DFT results

When cubic MoGe in Pm3̄m is calculated with DFT (LDA), the N(E) within ~0.2 eV of EF is 1.212 states/eV per atom.